rhombohedral Be4BPS4 (R3m, rhombohedral) by r2SCAN -> density 2.47 g/cm³, energy above competing phases 92 meV/atom, cohesive energy 4.64 eV/atom
rhombohedral zinc monouranate (ZnUO4) (R-3m, rhombohedral) by PBEsol -> density 8.89 g/cm³, energy above competing phases 99 meV/atom
cubic Co17Ni12 (I-43m, cubic) by r2SCAN -> density 9.01 g/cm³, energy above competing phases 100 meV/atom, cohesive energy 4.62 eV/atom, states at Fermi level 0.87 per eV per atom
rhombohedral ScTaB3H (R-3m, rhombohedral) by r2SCAN -> density 7.84 g/cm³, energy above competing phases 71 meV/atom, cohesive energy 6.25 eV/atom, states at Fermi level 0.10 per eV per atom
monoclinic Ba2IrO4 (C2, monoclinic) by r2SCAN -> density 7.81 g/cm³, cohesive energy 5.33 eV/atom
trigonal CaMg4Bi2Te2 (P-3m1, trigonal) by r2SCAN+rVV10 -> density 4.79 g/cm³, energy above competing phases 36 meV/atom, cohesive energy 2.98 eV/atom
triclinic KLi2Ti4Si8O24 (P-1, triclinic) by r2SCAN -> density 3.04 g/cm³, energy above competing phases 19 meV/atom, cohesive energy 6.28 eV/atom, states at Fermi level 0.03 per eV per atom
monoclinic hafnium zirconate (HfZrO4) (P2_1, monoclinic) by r2SCAN -> density 8.20 g/cm³, cohesive energy 7.66 eV/atom
TaNbN2 (P-6m2) by r2SCAN -> density 11.58 g/cm³, energy above competing phases 16 meV/atom, cohesive energy 7.33 eV/atom, states at Fermi level 0.04 per eV per atom
orthorhombic GaZr4N4 (Cmcm, orthorhombic) by r2SCAN -> density 6.97 g/cm³, energy above competing phases 80 meV/atom, cohesive energy 6.63 eV/atom, states at Fermi level 0.33 per eV per atom
triclinic Li2YSiN3 (P-1, triclinic) by r2SCAN -> density 3.56 g/cm³, cohesive energy 4.97 eV/atom
orthorhombic YCuZn (Pnma, orthorhombic) by r2SCAN -> density 6.50 g/cm³, energy above competing phases 1 meV/atom, cohesive energy 3.51 eV/atom, states at Fermi level 0.63 per eV per atom
cubic Tc3As7 (Im-3m, cubic) by r2SCAN+rVV10 -> density 8.15 g/cm³, energy above competing phases 6 meV/atom, cohesive energy 4.40 eV/atom, states at Fermi level 0.44 per eV per atom
trigonal Mg3Si2Se6 (P-31c, trigonal) by r2SCAN+rVV10 -> density 4.01 g/cm³, energy above competing phases 3 meV/atom, cohesive energy 3.88 eV/atom
CaFe2Pt (Cmcm) by r2SCAN -> density 7.96 g/cm³, energy above competing phases 180 meV/atom, cohesive energy 4.58 eV/atom, states at Fermi level 0.70 per eV per atom
hexagonal KMo3Se3 (P6_3/m, hexagonal) by r2SCAN+rVV10 -> density 5.91 g/cm³, energy above competing phases -113 meV/atom, cohesive energy 4.67 eV/atom
orthorhombic Cs2CuMnSe2S2 (Fdd2, orthorhombic) by r2SCAN -> density 4.04 g/cm³, energy above competing phases 48 meV/atom, cohesive energy 3.37 eV/atom
Ge6SiTe7 (R-3) by r2SCAN+rVV10 -> density 5.72 g/cm³, energy above competing phases 23 meV/atom, cohesive energy 3.37 eV/atom, states at Fermi level 0.05 per eV per atom
tetragonal ZrZnAlGe (I-4m2, tetragonal) by r2SCAN -> density 6.20 g/cm³, energy above competing phases 60 meV/atom, cohesive energy 4.09 eV/atom, states at Fermi level 0.23 per eV per atom
orthorhombic BaPbAl4B4O14 (Amm2, orthorhombic) by r2SCAN -> density 4.27 g/cm³, energy above competing phases 26 meV/atom, cohesive energy 6.36 eV/atom
monoclinic Ca2PbSnSi2O10 (P2_1/m, monoclinic) by r2SCAN -> density 4.83 g/cm³, energy above competing phases 97 meV/atom, cohesive energy 5.48 eV/atom
tetragonal Hf5Re3Hg3 (P4/mmm, tetragonal) by r2SCAN -> density 16.03 g/cm³, energy above competing phases 31 meV/atom, cohesive energy 5.36 eV/atom, states at Fermi level 0.54 per eV per atom
monoclinic Ag2Ge13O24 (Pm, monoclinic) by r2SCAN -> density 6.36 g/cm³, energy above competing phases 29 meV/atom, cohesive energy 4.84 eV/atom, states at Fermi level 0.03 per eV per atom
trigonal CsTi6O6N3 (P-31m, trigonal) by r2SCAN -> density 4.18 g/cm³, energy above competing phases 21 meV/atom, cohesive energy 6.42 eV/atom, states at Fermi level 0.45 per eV per atom